Formula	Case	Functional	Remark	Segregation energy from the ninth atomic layer to the fourth atomic layer (under a dimer row) (negative if favourable) [eV]
clean Si(001)-(2×1) surface, εxx = εyy = −3.0%	neutral S atom on Si's site, in-plane supercell area 2.22 nm²	rev-vdW-DF2//r2SCAN+rVV10	r2SCAN+rVV10 missed its lab check; includes a rearrangement of the surface; may include the trapping of the dopant's carrier	-1.23